| Crystal | Symmetry | System | Theory | Remark | γ_surf [J m-2] |
|---|---|---|---|---|---|
| (112)-oriented CoGaGe surface | Pnma | without spin polarization | r2SCAN | - | 0.92 |
| (0001)-oriented LuNi₃Cu₂ surface | R3m | without spin polarization | r2SCAN | - | 1.92 |
| (101)-oriented Cd₂Pb₃Bi surface | I4₁/amd | - | r2SCAN | perhaps lowered by a distortion | 0.33 |
| (110)-oriented Ba₂Sb surface | I4/mmm | - | PBEsol | perhaps lowered by a distortion | 0.37 |